Crystal, Symmetry, Method, Remark, Maximum zone-center phonon frequency (no LO-TO splitting) [cm⁻¹]
BiZn2Ni2As, No. 99, SevenNet-l3i5 (machine-learned potential), doubtful: it relaxed to a cell whose proportions differ from the given one's by over 8%; without LO-TO splitting, 230
TaCoTi, P3m1, EAM (force field), without LO-TO splitting, 260
Ta3Si5, No. 123, PET-OMat-S (machine-learned potential), without LO-TO splitting, 349
NbTiS4, No. 65, PET-OMat-S (machine-learned potential), without LO-TO splitting, 395